Simulation summary

DD-PBE0 on HSE06 geometries run on m-zirconium(IV) oxide, As atom occupying an O lattice site (As_O), charge 0, spin 1/2, on the O site with 3 Zr at a mean 2.09 Å, about C1 symmetry, nucleus: Zr with 6 O at 2.07 to 2.29 Å and 1 As at 2.53 Å, 2.53 Å from the atom with the most spin (remark: this charge is never the stable one) finished: quadrupole coupling eQVzz/h of ⁹¹Zr = 34.6 MHz, net spin on the atom (in its Voronoi cell) = 0.076 electrons
PBEsol on HSE06 geometries run on ordered Hf0.5Zr0.5O2 (Pc), pair made of a C atom occupying an O lattice site and an O vacancy (C_O–V_O), polar orthorhombic phase, Hf and Zr in alternate (001) planes, charge -1, spin 1/2, on the O site with 1 Hf and 2 Zr at a mean 2.11 Å and the O site with 2 Hf and 2 Zr at a mean 2.19 Å, about C1 symmetry, nucleus: Zr with 6 O at 2.11 to 2.23 Å, with the most spin (remark: this charge is never the stable one) finished: quadrupole coupling eQVzz/h of ⁹¹Zr = -50.3 MHz, net spin on the atom (in its Voronoi cell) = 0.315 electrons